{"formula": "ordered Hf0.5Zr0.5O2", "sg": "No. 4", "case": "interstitial Ag atom (Ag_i), an ordered alloy", "xc": "r2SCAN", "remark": "the guest may have taken a host atom's site; this charge state isn't settled", "Ag–O nearest-neighbour bond length for charge -3 [angstrom]": 2.35}
{"formula": "alpha-alumina", "case": "N dopant on an O site adjacent to a Ga dopant on an Al site (N_O–Ga_Al), charge +3, C1 symmetry", "xc": "HSE06 at r2SCAN's lattice", "mean N–O distance (defect N to 2 O neighbours) [angstrom]": 1.465}
{"formula": "amorphous InGaZnO_x (In/Ga/Zn molar ratio 2/1/3)", "case": "Ga atom (bonded to 4 O; 3.44 Å from the defect) at an O vacancy (charge +2; the missing O was bonded to 2 In and 1 Zn; nearest metals Zn at 2.3 Å, In at 2.3 Å, In at 2.8 Å, In at 3.1 Å and In at 3.2 Å)", "xc": "LAK on r2SCAN geometries", "remark": "such values missed their lab check; a learned potential made the glass", "⁷¹Ga C_Q [MHz]": 15.1}
{"formula": "reaction NiCp(NO)* + H* → Ni(NO)* + CpH* on Ni-terminated δ-Ni2Si(100) (axes b < a < c)", "xc": "harmonic transition-state theory on RPBE//rev-vdW-DF2", "remark": "an adsorbate's ring lies on the surface, and has nearly left its metal; the saddle is only one stage's, and another may be higher; DFT didn't follow the whole path", "log10 of the forward rate constant in s⁻¹ at 200 °C, per site at unit coverages": 6.2, "log10 of the forward rate constant in s⁻¹ at 300 °C, per site at unit coverages": 7.4, "log10 of the forward rate constant in s⁻¹ at 400 °C, per site at unit coverages": 8.1}
{"formula": "RuOF4* → RuOF3* + F* on Ru(0001) precovered with 11.8 Si/nm²", "case": "1.02 nm² cell", "xc": "harmonic transition-state theory on optB88-vdW//rev-vdW-DF2", "remark": "the same calculation in rev-vdW-DF2 missed its lab check on clean surfaces' barriers; the surface itself rearranges; an adsorbed state may be short-lived; it may split as it lands; the layer has a lower arrangement that the search missed; may be too fast, as any rise to the separated fragments isn't counted; further bonds break past the saddle", "log10 kf(200 °C) in s⁻¹": 12.6, "log10 kf(300 °C) in s⁻¹": 12.7, "log10 kf(400 °C) in s⁻¹": 12.8}
{"formula": "CuAl", "sg": "No. 12", "case": "Cu vacancy defect adjacent to an interstitial H atom (Vac_Cu–H_i), vacancy on the 4i Cu site whose nearest neighbor is Al at 2.38 Å, cell with β = 125°", "xc": "r2SCAN", "remark": "not checked against measurements", "relative formation energy of H (most stable site = 0) under extreme Cu-rich conditions, at which a native defect forms at no energy cost [eV]": 0.32, "relative formation energy of H (most stable site = 0) under extreme Al-rich conditions, at which a native defect forms at no energy cost [eV]": 0.07, "formation energy relative to the most stable H site, at the midpoint of the chemical potential range [eV]": 0.09}
{"formula": "bixbyite indium oxide", "sg": "No. 206", "case": "Os dopant on an In site (Os_In), on the In site with 6 O neighbours at a mean 2.19 Å, net spin 2 μB at charge +3 and 3 μB at charge +2, in a metastable form at charge +2", "xc": "DD-r2SCAN", "remark": "such values missed their lab check", "Franck–Condon relaxation energy in charge state +3 after a vertical transition from charge state +2 [eV]": 1.03, "Huang–Rhys factor on the q = +3 potential energy surface, starting from the q = +2 structure": 27, "effective phonon energy ħΩ in charge state +3, along the +3/+2 configuration coordinate [meV]": 34, "Franck–Condon relaxation energy in charge state +2 after a vertical transition from charge state +3 [eV]": 1.19, "Huang–Rhys factor on the q = +2 potential energy surface, starting from the q = +3 structure": 31, "effective phonon energy ħΩ in charge state +2, along the +3/+2 configuration coordinate [meV]": 35}
{"formula": "the gas-phase protolysis GeH4 + H2O2 → GeH3OOH + H2", "xc": "ωB97X-D3(BJ)", "molar reaction entropy ΔrS at T = 298 K and p = 1 bar [J/(mol K)]": -12.3, "ΣZPE(products) − ΣZPE(reactants) [kJ mol⁻¹]": -15.3}
{"formula": "CCCHCHCC* → CHCHCC* + C2* on Si/Ti-terminated Ti5Si3(0001)", "xc": "optB88-vdW//rev-vdW-DF2", "remark": "not checked against measurements; the program warned about an electronic state; an adsorbed atom has sunk below the surface", "reaction energy E_rxn, non-interacting separate adsorbates [eV]": -1.99}
{"formula": "wurtzite Al0.67Sc0.33N(0001) film sandwiched between two Mo(110) electrodes under short-circuit boundary conditions", "case": "8 cation planes thick, ordered alloy with zigzag chains of the rarer cation, bcc Mo strained to fit the film, abrupt single-domain model, with 1/3 H added for each outermost cation at its top interface, polarized toward the top interface", "xc": "TASK on r2SCAN+rVV10 geometries", "remark": "not checked against measurements", "out-of-plane electric field E_film (negative if opposed to the polarization P) [MV/cm]": 1.8}
{"formula": "[Au(C3H2O4)(OH)]²⁻ dianion in the aqueous phase", "case": "linear, singlet, ligand bound by 1 carboxyl O; ligand, in any protonation state: malonate", "xc": "ωB97M-V/SMD//B3LYP-D4 with no outer waters", "Au–O(carboxy) WBI": 0.33, "Au–OH Wiberg bond index": 0.44}
{"formula": "adsorbed CH3C(CH2)CH3 on Ni(111)", "xc": "rev-vdW-DF2", "remark": "this method missed its lab check on binding energies", "adsorption Gibbs free energy ΔG_ads(T, p) at T = 200 °C and p = 10 Pa, harmonic approximation [eV]": 0.16, "adsorption Gibbs free energy ΔG_ads(T, p) at T = 300 °C and p = 10 Pa, harmonic approximation [eV]": 0.43, "adsorption Gibbs free energy ΔG_ads(T, p) at T = 400 °C and p = 10 Pa, harmonic approximation [eV]": 0.70}
{"formula": "glassy GeS2", "case": "reaction Ge-S + H2 → Ge-H + H-S of one molecule with one Ge-S bond, at one 2.25 Å bond picked for a low transition state, with the attacked Ge bonded to 4 S, and the leaving S to 2 Ge at an angle of 104° to the bond", "xc": "transition-state theory on r2SCAN+rVV10", "remark": "not checked against measurements; a learned potential made the glass; other bonds change too; may be several orders of magnitude too high; the highest of 2 saddles; the molecule is no longer intact at the start; rough, as the saddle's unstable mode wasn't resolved; a higher saddle may lie on the way; no tunnelling or back reaction", "decadic logarithm of the rate coefficient in s⁻¹ for a molecule in the site neighbouring the bond at 25 °C": -5.0}
{"formula": "α-cristobalite SiO2(101) with a single-silanol density of 4.9 nm⁻²", "case": "band of the C-C stretch of CH bonded to two C and Hf (mixed with the rock of CH3 bonded to N; the lower in wavenumber of 2 such; one mode per cell) at the reacting site before the step O-Hf(C5H5)(NMe2)2* → O-HfH(C5H5)(NMe2)* + MeN=CH2 (earlier: HfCp(NMe2)3 binds at O-H and loses NMe2 as HNMe2), 1.6 nm² cell", "xc": "rev-vdW-DF2", "remark": "not checked against measurements", "out-of-plane IR intensity per cell [km/mol]": 0.6}
{"formula": "Al(CH3)Cl on Al/Rh-terminated RhAl(110) with 5.9 preadsorbed Al(CH3) per nm²", "case": "1.01 nm² cell", "xc": "rev-vdW-DF2", "remark": "this method missed its lab check on clean surfaces", "ΔEf [Al(s), CH4(g), HCl(g), H2(g) reference] [eV]": -1.86, "ΔΔE_ads vs. clean surface (positive = weaker binding) [eV]": 0.30}
{"formula": "glassy La2Hf2O7", "case": "reaction Hf-O + NH3 → Hf-NH2 + H-O of one molecule with one Hf-O bond, at one 1.99 Å bond picked for a low product, with the attacked Hf bonded to 5 O, and the leaving O to 2 Hf and 2 La at angles of 95°, 124° and 127° to the bond", "xc": "r2SCAN+rVV10", "remark": "a learned potential made the glass; other bonds change too; the attacked bond doesn't fully break", "ZPE correction to the reaction energy (from the gas-phase molecule and pristine glass) [eV]": 0.07}
{"formula": "β-Si3N4(0001) surface terminated with 6.0 NH2 and 6.0 NH per nm²", "case": "band of the N-H stretch of hydrogen-bonded NH2 bonded to Hf and Si (the higher in wavenumber of 2 such; one mode per cell) at the reacting site after the step N-HfCl3* + NH3 → N-HfCl2(NH2)* + HCl (earlier: HfCl4 binds at N-H and loses Cl as HCl), 1.5 nm² cell", "xc": "rev-vdW-DF2", "remark": "not checked against measurements; the product may have lower forms", "out-of-plane IR intensity per cell [km/mol]": 32}
{"formula": "bare (10-10) surface of AlN", "case": "band of the antisymmetric N-C stretch of CH3 bonded to N (the highest in wavenumber of 3 such; one mode per cell) at the reacting site after the step Hf(NMe2)4 → Hf(NMe2)3* + NMe2*, 0.9 nm² cell", "xc": "PBEsol", "remark": "the product may have lower forms", "mean bond length ⟨r⟩ of the stretching bonds [angstrom]": 1.439}
{"formula": "InAlP2", "sg": "P-4m2", "case": "Si on P's site", "xc": "HSE06", "remark": "a charge may not be stable; not checked against measurements", "highest stable charge state [e]": 1}
{"formula": "amorphous In-Zn oxide (In:Zn = 2:1)", "case": "O atom (bonded to 4 In; 2.64 Å from the defect) at an O vacancy holding one H (charge +1; as H on metal; the missing O was bonded to 3 In and 1 Zn; nearest metals Zn at 2.0 Å, In at 2.1 Å, In at 2.2 Å, In at 2.8 Å and In at 3.5 Å)", "xc": "LAK on r2SCAN geometries", "remark": "such values missed their lab check; a learned potential made the glass; the sign means little, as η is near 1", "electric quadrupole coupling constant C_Q of the O-17 nucleus [MHz]": 2.16}
{"formula": "AlH2Cl on Al-terminated Ni2Al3(10-11)", "xc": "detailed balance with unit sticking on r2SCAN+rVV10//rev-vdW-DF2", "remark": "the same calculation in rev-vdW-DF2 missed its lab check on binding energies", "common logarithm of the desorption rate coefficient k_des in s⁻¹ at 200 °C": -8.8, "common logarithm of the desorption rate coefficient k_des in s⁻¹ at 300 °C": -4.4, "common logarithm of the desorption rate coefficient k_des in s⁻¹ at 400 °C": -1.3}
{"formula": "aminated monoclinic HfO2(001) slab with 3.8 NH2 and 3.8 OH per nm², both in bridge sites", "case": "surface Hf atom (bonded to 5 O and N, and to Cl of the adsorbate; 1.2 Å below the adsorbate-free surface's top heavy atom) beside intact adsorbed MoO2Cl2, coverage 0.95 per nm²", "xc": "HSE06 ΔSCF on r2SCAN+rVV10 geometries", "remark": "its lab check passed, but had no case like this; the surface is metastable, as it has a lower form; less sure for a transition metal in a compound", "ΔBE(Hf 4f7/2) vs. the substrate peak [eV]": 0.06}
{"formula": "an extra Li atom in amorphous HfO2", "case": "charge +1, mean over cells' lowest sites", "xc": "r2SCAN", "remark": "this method missed its lab check; a learned potential made the glass", "distance between Li and the closest atom [angstrom]": 1.89}
{"formula": "one H atom on free-standing graphene with a divacancy rebuilt as three pentagons and three heptagons", "case": "where it lands", "xc": "r2SCAN+rVV10", "vertical distance from the central plane of the sheet [angstrom]": 1.29, "Bader effective charge of H [e]": 0.10, "PAW-sphere magnetic moment of H [Bohr magnetons]": 0.00, "distance d(H–C) from the guest H to the sheet's closest C [angstrom]": 1.11, "maximum displacement of the membrane atoms [angstrom]": 0.32, "magnetic moment from the integrated net spin density [Bohr magnetons]": 0.00}
{"formula": "interstitial H near the interface of SiO2 on Si0.75Ge0.25(110) strained to Si", "case": "0.4 Å into the amorphous SiO2 from interface 1, bonded to 1 Si at charge +1, bonded to 1 Si at charge -1", "xc": "TASK", "remark": "one site in one model; one charge is only metastable; its rebonding leaves an atom further out short of a bond; the same calculation in HSE06 missed its lab check", "thermodynamic charge transition level ε(0/-1) referenced to the Si0.75Ge0.25 valence band maximum [eV]": -0.34}
{"formula": "Ga vacancy near the SiO2 interface on both polar faces of GaN", "case": "3.9 Å into the GaN from interface 2, the N face, (000-1), of GaN against SiO2, at a site bonded to 4 N", "xc": "TASK", "remark": "one site in one model; a metastable level in HSE06; the defect moves or rebonds away from this site; not converged with the cell's size; an unsure charge correction; the same calculation in HSE06 missed its lab check", "thermodynamic charge transition level ε(+3/+2) referenced to the GaN valence band maximum [eV]": 0.71}
{"formula": "amorphous InGaZnO_x (In/Ga/Zn molar ratio 5/1/6)", "case": "In atom (neighbours O at 2.09 and 2.14 Å; H at 2.02 Å; nearest metal Zn at 3.24 Å; 1.59 Å from the defect) with the most spin in its sphere at an O vacancy holding one H (charge 0; as H on metal; the missing O was bonded to 2 In and 2 Zn; nearest metals In at 1.6 Å, In at 2.1 Å, Zn at 2.3 Å, Zn at 3.1 Å and Zn at 3.5 Å)", "xc": "r2SCAN", "remark": "not checked against measurements; a learned potential made the glass; it may ionize in a larger cell; this method's Ga and In couplings were 30 to 70% too small in two measured radicals; the isotropic part lacks core polarization; this form is never the stable one in HSE06", "isotropic hyperfine parameter a for In-115 [MHz]": 7193, "¹¹⁵In HFCC (smallest-magnitude principal component) [MHz]": 7103, "¹¹⁵In A-tensor principal value (middle by absolute value) [MHz]": 7107, "largest-magnitude principal value of the ¹¹⁵In hyperfine tensor [MHz]": 7368}
{"formula": "a shorted capacitor of wurtzite Al0.86B0.14N (0001) between Cu(111) electrodes", "case": "8 cation planes thick, ordered alloy with zigzag chains of the rarer cation, fcc Cu strained to fit the film, abrupt single-domain model", "xc": "HSE06 band edges on the r2SCAN+rVV10 line-up", "remark": "this method missed its lab check; the electrode is strained by up to 6.1%", "EC − EF at the interface that the polarisation points away from [eV]": 3.82, "Φn (P pointing toward the interface) [eV]": 3.21, "Φp (P pointing away from the interface) [eV]": 2.06, "hole SBH at the interface on the head side of the polarization vector [eV]": 2.67}
{"formula": "amorphous ternary oxide containing gallium and zinc in a mole ratio of 5 to 1", "case": "Ga atom (bonded to 4 O; to 5 O without the defect; 2.34 Å from the defect) at an O vacancy with one H 2.8 Å away (charge -1; as H on metal; the missing O was bonded to 3 Ga; the metals nearest to the vacant site are Ga at 1.5 Å, Ga at 1.6 Å, Ga at 2.3 Å, Ga at 2.9 Å and Ga at 3.1 Å)", "xc": "LAK on r2SCAN geometries", "remark": "such values missed their lab check; a learned potential made the glass; metals trap two of the electrons", "⁷¹Ga C_Q [MHz]": 24.1}
{"formula": "gaseous (tert-butyl)phosphine (PH2(tBu))", "case": "C atom (bonded to 3 C and P), isolated molecule", "xc": "CCSD(T) with a fixed core hole on r2SCAN+rVV10 geometries", "ΔBE(C 1s) vs. gas-phase CH4 (reference C bonded to 4 H) [eV]": -0.24}
{"formula": "cuprite (cuprous oxide)", "case": "interstitial H atom adjacent to a Cl dopant on an O site (H_i–Cl_O), charge 0, C1 symmetry, atom: the defect's H, with 3 Cu as neighbours", "xc": "r2SCAN", "remark": "the structure may be metastable in r2SCAN; may depend on the cell's size and k-points", "largest principal self-force constant with all other atoms frozen [eV/Å²]": 8.90, "intermediate principal value of the onsite force-constant tensor Φii (all other atoms clamped) [eV/Å²]": 6.95, "lowest eigenvalue of the single-atom Hessian (all other atoms frozen) [eV/Å²]": 3.19, "harmonic ZPE(H) − ZPE(D) [meV]": 69}
{"formula": "4H-silicon carbide", "case": "interstitial F atom adjacent to a Ga dopant on a Si site (F_i–Ga_Si), in its lowest form at each charge", "xc": "DD-r2SCAN", "remark": "the pair may not be bound; not checked against measurements", "minimum eigenvalue of the elastic dipole tensor P(q = -2), electron chemical potential at the VBM (positive for a defect that expands the host) [eV]": 16.2, "elastic dipole tensor, middle principal component, q = -2, EF at VBM, positive if the defect expands the lattice [eV]": 17.8, "highest principal component of the elastic dipole tensor, P_max (charge state -2, Fermi level at the valence band maximum, positive for expansion of the host) [eV]": 25.3}